At the SevenNet-l3i5 (machine-learned potential) level, Al replacing Co (Al_Co) in scandium cobalt zinc germanide ScCo2ZnGe2 [P-3m1] (1 in every 12 substituted) shows a ΔE_sub of 1.05 eV.
At the HSE06 level, C substituting for N in Ti4SiN2 [Cmcm] (1 in 12) shows a ΔE_sub of 1.50 eV.
At the SevenNet-0 (machine-learned potential) level, P replacing S (P_S) (site 1 of 2) in Ag2HgSnS3Se [Cm] (1 in every 12 substituted) shows a ΔE_sub of 0.89 eV.
At the r²SCAN level, Pb substituting for Al in MoPd6Al [P4/mmm] (1 in 4) (remark: doubtful: it includes the strain energy of another functional's geometry) shows a ΔE_sub of 1.70 eV.
According to PBEsol, Ag substituting for Ti (6-fold site) in Ti2Ni [Fd-3m] (1 in 16) has a ΔE_sub of 1.14 eV.
According to PBEsol, Sn replacing Ge (Sn_Ge) in BaAu2GeTe4 [I222] (1 in every 4 substituted) has a ΔE_sub of -0.23 eV.
At the PBEsol level, Bi substituting for Mg in MgIn2SnAs4 [I-42m] (1 in 5) shows a ΔE_sub of 2.45 eV.
At the r²SCAN level, Ta substituting for Nb (next to 3 C) in Nb4Al2CN [P-3m1] (1 in 16) shows a ΔE_sub of 0.01 eV.
At the LDA level, C replacing N (C_N) in calcium nickel nitride CaNiN [P4_2/mmc] (1 in every 8 substituted) (remark: doubtful: it includes the strain energy of another functional's geometry) shows a ΔE_sub of 2.78 eV.
At the rVV10 level, Cl replacing S (Cl_S) (site 3 of 6) in TiSn3S6Te2 [P3m1] (1 in every 24 substituted) shows a ΔE_sub of -0.40 eV.
According to LDA, P replacing Se (P_Se) in Cu2HfS2Se [P-1] (1 in every 4 substituted) (remark: doubtful: it includes the strain energy of another functional's geometry) has a ΔE_sub of 0.87 eV.
According to r²SCAN, Ag replacing Mg (Ag_Mg) in scandium gallium magnesium oxide ScGaMgO4 [R3m] (1 in every 4 substituted) has a ΔE_sub of 6.90 eV.
According to SevenNet-l3i5 (machine-learned potential), F substituting for N in Ti2AlN [P63/mmc] (1 in 8) has a ΔE_sub of 0.70 eV.
At the r²SCAN level, Mo replacing Zr (Mo_Zr) in aluminum zirconium carbide Al4Zr2C5 [R-3m] (1 in every 6 substituted) shows a ΔE_sub of 2.43 eV.
At the MACE-MPA-0 (machine-learned potential) level, Mo replacing Mn (Mo_Mn) in Ta-Mn-Co compound TaMnCo2 [Fm-3m] (1 in every 8 substituted) shows a ΔE_sub of 1.14 eV.
At the GAM level, Cd replacing Al (Cd_Al) (14-fold site) in Ru-Pt-Al compound Ru2PtAl3 [Cmmm] (1 in every 12 substituted) (remark: doubtful: it includes the strain energy of another functional's geometry) shows a ΔE_sub of 2.86 eV.
According to mBEEF, Au replacing Pt (Au_Pt) (next to 4 Al, 4 Ni and 4 Pt) in Pt-Ni-Al compound Pt4Ni3Al2 [C2/m] (1 in every 16 substituted) (remark: doubtful: it includes the strain energy of another functional's geometry) has a ΔE_sub of 0.76 eV.
At the r²SCAN level, Sb substituting for Sn (next to 3 Ge and 1 Si) in SnGe4Si [Pm] (1 in 4) (remark: doubtful) shows a ΔE_sub of 0.61 eV.
According to LDA, Ge replacing C (Ge_C) in Ti4InSiC2 [P-6m2] (1 in every 8 substituted) (remark: doubtful: it includes the strain energy of another functional's geometry) has a ΔE_sub of 3.79 eV.
According to r²SCAN+SOC, Cl substituting for S (site 3 of 4) in PbSn3S4 [Pm] (1 in 16) (remark: doubtful: it includes the strain energy of another functional's geometry) has a ΔE_sub of -0.01 eV.
According to MACE-MPA-0 (machine-learned potential), As replacing Te (As_Te) (site 1 of 3) in a sheet of ordered WSe0.5Te1.5 (1 in every 18 substituted) has a ΔE_sub of 0.45 eV.
At the WC level, Rb substituting for Ba in BaAg3In4 [P4/mmm] (1 in 4) (remark: doubtful: it includes the strain energy of another functional's geometry) shows a ΔE_sub of 1.61 eV.
According to r²SCAN+rVV10, Ge substituting for S (2-fold site) in stibnite Sb2S3 [Pnma] (1 in 24) has a ΔE_sub of 1.77 eV.
At the PBEsol level, Cu replacing Au (Cu_Au) in Au-Zn-Ga compound Au2ZnGa2 [P6_3/mmc] (1 in every 12 substituted) shows a ΔE_sub of 0.58 eV.
At the r²SCAN level, Ni replacing Ir (Ni_Ir) (site 2 of 3) in Cr-Ir compound CrIr5 [P4/mmm] (1 in every 45 substituted) shows a ΔE_sub of 0.01 eV.
At the optPBE-vdW level, Rh replacing Co (Rh_Co) in Heusler MnCo2Sn (1 in every 16 substituted) (remark: doubtful: it includes the strain energy of another functional's geometry) shows a ΔE_sub of -0.47 eV.
According to r²SCAN, Br replacing Te (Br_Te) in NaCl-type GaTe (1 in every 27 substituted) has a ΔE_sub of -0.47 eV.
At the r²SCAN+D3(BJ)-ATM level, Br substituting for S in In2S2Te [I41md] (1 in 12) (remark: doubtful: it includes the strain energy of another functional's geometry) shows a ΔE_sub of 1.03 eV.
At the GAM level, Rh replacing Pt (Rh_Pt) in Pt-Cu-Al compound Pt2CuAl [P4/mmm] (1 in every 16 substituted) shows a ΔE_sub of 0.17 eV.
At the PBEsol+D3(BJ) level, N replacing O (N_O) in CdGeTeO6 [P312] (1 in every 18 substituted) (remark: doubtful: it includes the strain energy of another functional's geometry) shows a ΔE_sub of 4.50 eV.
According to LDA, Br replacing Se (Br_Se) (site 5 of 5) in ordered Sn0.5Ge0.5S0.125Se0.875 [Pm] (1 in every 14 substituted) (remark: doubtful: it includes the strain energy of another functional's geometry) has a ΔE_sub of -0.12 eV.
According to HSE06, Sn replacing Ca (Sn_Ca) (site 2 of 2) in calcium vanadium oxide Ca3V2O8 [C2/m] (1 in every 12 substituted) has a ΔE_sub of 4.81 eV.